According to r2SCAN+D3(BJ), NbBr5 (I4/m) has a mass density of 4.404 g/cm3, a mean nearest-neighbour (NN) spacing of 2.502 Å, an a-axis lattice constant of 8.393 Å, a c-axis length of 5.272 Å and an average Br-site bond length (first coordination sphere) of 2.529 Å. In the lab, NbBr5 (orthorhombic, Pbam) shows a density of 4.44 g/cm³ (calculated from X-ray cell).

At the r2SCAN+rVV10 level, trigonal GeSSe2Sn2 (P3m1, no. 156) shows a volume of 24.9 Å3/atom.

At the PBEsol level, monoclinic ordered AlP0.5As0.5 (Cm, no. 8) (-0.5% uniaxial strain along [100]) shows a volume of 21.6 Å3/atom.

According to MACE-MPA-0+D3(BJ) (machine-learned potential), trigonal ordered MoSe1.5Te0.5 (P3m1, no. 156) (-1.5% biaxial strain in the (0001) plane) has a volume of 20.9 Å3/atom.

At the CHGNet 0.3.0 (machine-learned potential) level, orthorhombic In3Ni2Pd (Cmmm, no. 65) (+2% biaxial strain in the (001) plane) shows a strain energy Es of 6.266 meV/atom and a ⟨σ∥⟩ (tension positive) of 2.562 GPa.

According to MACE-MPA-0 (machine-learned potential), orthorhombic BrCsI2Pb (Pmmm, no. 47) (started as P21/m) has an E_form of -1.23 eV atom⁻¹.

According to PBE+D3(BJ), orthorhombic AsBrPbSr (Pmm2, no. 25) has an a-axis lattice constant of 4.290 Å, a lattice constant b of 5.124 Å, a c-axis length of 7.653 Å, a mass density of 4.439 g/cm3, a mean nearest-neighbour (NN) spacing of 2.873 Å and a d_min(As–first shell) of 2.789 Å.

According to LDA, rhombohedral ordered GaP0.5Sb0.5 (R3m, no. 160) (at 8 GPa) has a volume of 21.6 Å3/atom.

At the MACE-MPA-0 (machine-learned potential) level, tetragonal niobium monophosphide (I4_1md, no. 109) (+1% biaxial strain in the (001) plane, other dimensions held) shows a lowest optical-branch frequency at the BZ center (negative for an imaginary mode) of 131.2 cm-1.

According to PBEsol, tetragonal manganese nickel nitride (P4/mmm, no. 123) (+1% uniaxial strain along [110]) has a N(E) within ~0.2 eV of EF of 0.936 states/eV per atom, a spin polarisation in the vicinity of the Fermi level of 49.76 %, a highest spin magnetic moment among all atomic sites of 2.738 μB and a strain energy Es of 0.962 meV/atom.

At the optB86b-vdW level, monoclinic O9Pb3TiZr2 (Pm, no. 6) (remark: doubtful: it includes the strain energy of another functional's geometry) shows an E_form of -2.66 eV atom⁻¹.

At the PBE+U level, orthorhombic CrO4PbV (Pnma, no. 62) shows a magnetization M of 0.71 Bohr magnetons per atom.

According to PW91, SnGe2C (P-6m2) has a lowest optical-branch frequency at the BZ center (negative for an imaginary mode) of 44.46 cm-1.

At the revPBE level, cubic copper (Fm-3m, no. 225) shows an elastic stiffness coefficient c44 of 74.69 GPa, a Poisson's ratio νH in the Hill approximation of 0.336, a polycrystalline longitudinal sound velocity of 4.761 km/s, a S-wave velocity of the polycrystalline material of 2.366 km/s and a Debye characteristic temperature from elastic data of 342.5 K. As measured, it has a C44 of 75 GPa (cubic, single crystal, 298 K), a Poisson's ratio of 0.34 (isotropic), a longitudinal speed of sound of 5010 m/s, or 5.01 km/s (298 K, rolled), a transverse speed of sound of 2.27 km/s (298 K) and a Debye temperature of 343 K (fcc).

According to LDA, trigonal manganese germanium nitride (P3m1, no. 156) (+1% biaxial strain in the (0001) plane) (remark: not the ground state) has a N(E) within ~0.2 eV of EF of 0.531 states/eV per atom, an average band velocity magnitude at EF of 2.354 10⁵ m/s, a spin polarisation in the vicinity of the Fermi level of -49.89 % and a highest spin magnetic moment among all atomic sites of 2.096 μB. Experiment gives unstrained MnGeN2 (phase not stated) an ordered moment of 4.8 μB (for Mn, 4.2 K).

According to PBE0@PBE, monoclinic AsClO4Y4 (P2/m, no. 10) (-1% uniaxial strain along [010]) has a calculated band gap of 2.42 eV.

According to PBEsol, trigonal ordered Cd0.25Zn0.75S (P3m1, no. 156) (-1% biaxial strain in the (0001) plane) has a volume of 20.2 Å3/atom.

According to PBE, tetragonal ordered In0.5Al0.5P (P-4m2, no. 115) (+1% uniaxial strain along [110]) has a volume of 23.5 Å3/atom.

According to B3LYP, monoclinic Cl4CuIn (P2/m, no. 10) (at 4 GPa) has a calculated band gap of 2.52 eV.

According to PBE, orthorhombic Al2As3Ga (Cmcm, no. 63) has a d_max from Ga to its first coordination shell of 2.490 Å.

According to r2SCAN, Zn2SeTe (P3m1) (remark: without LO-TO splitting) has a maximum zone-center phonon frequency (no LO-TO splitting) of 209 cm-1.

At the PBE+D3(BJ) level, monoclinic vanadous chloride (C2/m, no. 12) (-1% biaxial strain in the (001) plane) shows a d_max from V to its first coordination shell of 2.451 Å and a (001) out-of-plane strain of 0.781 %.

At the GFN1-xTB (tight binding) level, trigonal AsGa3P2 (P3m1, no. 156) shows an elastic stiffness coefficient c44 of 31.87 GPa, a Poisson's ratio νH in the Hill approximation of 0.270, an empirical Vickers hardness estimate of 5.338 GPa, a polycrystalline longitudinal sound velocity of 5.185 km/s, a S-wave velocity of the polycrystalline material of 2.912 km/s and a Debye characteristic temperature from elastic data of 339.4 K.

According to PBE, cubic aluminium nitride (F-43m, no. 216) (-2% biaxial strain in the (111) plane) has a strain energy Es of 13.45 meV/atom and a ⟨σ∥⟩ (tension positive) of -10.34 GPa.